CrIn3Mg2S8 (R-3m)
functional: r2SCAN
total magnetic moment per atom: 0.00 Bohr magnetons per atom

AlO5ScTi (P-1)
functional: r2SCAN
total magnetic moment per atom: 0.00 Bohr magnetons per atom

SnF4 (I4/mmm)
functional: r2SCAN
total magnetic moment per atom: 0.00 Bohr magnetons per atom

Sb4ScTi3 (C2/m)
functional: r2SCAN+rVV10
remark: the magnetic order is undecided
total magnetic moment per atom: 0.00 Bohr magnetons per atom

Al3Ge3Ni (R-3m)
functional: r2SCAN
total magnetic moment per atom: 0.00 Bohr magnetons per atom

Bi2IrTe5 (P21/m)
functional: r2SCAN+rVV10
total magnetic moment per atom: 0.00 Bohr magnetons per atom

CrHfO5 (Pnna)
functional: r2SCAN+rVV10
total magnetic moment per atom: 0.00 Bohr magnetons per atom

AgRuV2 (Cmmm)
functional: r2SCAN
total magnetic moment per atom: 0.00 Bohr magnetons per atom

BiKSe2 (P63/mmc)
functional: r2SCAN+rVV10
total magnetic moment per atom: 0.00 Bohr magnetons per atom

AgCuGe (Pnma)
functional: r2SCAN
total magnetic moment per atom: 0.00 Bohr magnetons per atom

AgCuO2Pd (I4/mmm)
functional: r2SCAN
total magnetic moment per atom: 0.00 Bohr magnetons per atom

BeMn3 (Pm-3n)
functional: r2SCAN
total magnetic moment per atom: 0.00 Bohr magnetons per atom

PbRhO3 (Cmcm)
functional: r2SCAN
total magnetic moment per atom: 0.00 Bohr magnetons per atom

AlNb6Ni (Pm-3)
functional: r2SCAN
total magnetic moment per atom: 0.22 Bohr magnetons per atom

ScCoSn (P4/nmm)
functional: r2SCAN
total magnetic moment per atom: 0.00 Bohr magnetons per atom

As2SeTe2 (R-3m)
functional: r2SCAN+rVV10
total magnetic moment per atom: 0.00 Bohr magnetons per atom

MgTiO2 (P63/mmc)
functional: r2SCAN+U
total magnetic moment per atom: 0.00 Bohr magnetons per atom

Ba2S5W (Cmcm)
functional: r2SCAN
total magnetic moment per atom: 0.00 Bohr magnetons per atom

CrSSe3TiZn (Pmm2)
functional: r2SCAN+rVV10
total magnetic moment per atom: 0.00 Bohr magnetons per atom

Li8CaMg7P8 (F-43m)
functional: r2SCANh
total magnetic moment per atom: 0.00 Bohr magnetons per atom

Cs4Fe3MnO8 (P42/m)
functional: HSE06
total magnetic moment per atom: 0.06 Bohr magnetons per atom

Co3Cu5 (P4/mmm)
functional: r2SCAN
remark: the magnetic order is undecided
total magnetic moment per atom: 0.67 Bohr magnetons per atom

Zn2CoMnO4 (Pm)
functional: r2SCAN+U
total magnetic moment per atom: 0.00 Bohr magnetons per atom

CaF2LaNa2O10V4 (Pm)
functional: r2SCAN
total magnetic moment per atom: 0.00 Bohr magnetons per atom

Cu2SiO3 (Cmcm)
functional: r2SCAN
total magnetic moment per atom: 0.00 Bohr magnetons per atom

CoN2P (Fdd2)
functional: r2SCAN
total magnetic moment per atom: 0.50 Bohr magnetons per atom

CdGeMg (F-43m)
functional: r2SCAN+rVV10
total magnetic moment per atom: 0.00 Bohr magnetons per atom

AuNi2 (P4/nmm)
functional: r2SCAN
remark: the magnetic order is undecided
total magnetic moment per atom: 0.00 Bohr magnetons per atom

InSiPS2 (P21/m)
functional: r2SCAN+rVV10
total magnetic moment per atom: 0.00 Bohr magnetons per atom

CoRh2Te6 (C2/m)
functional: r2SCAN+rVV10
total magnetic moment per atom: 0.00 Bohr magnetons per atom

Ag3GaSnO5 (C2/m)
functional: r2SCAN+rVV10
total magnetic moment per atom: 0.00 Bohr magnetons per atom

B4Co9Mn7 (Cmmm)
functional: r2SCAN
total magnetic moment per atom: 1.18 Bohr magnetons per atom